DFT results

TiNiSi4 (space group R-3m), (11-20) surface, 7.3 Å film by GGA-PBE => E$_{surf}$ 1.40 J/m^2
ordered Zr$_{0.5}$Ti$_{0.5}$O$_{2}$ (space group I$\bar{4}$m2, tetragonal), (100)-oriented surface, 7.8 Å film by GGA-PBE => E$_{surf}$ 0.57 J/m^2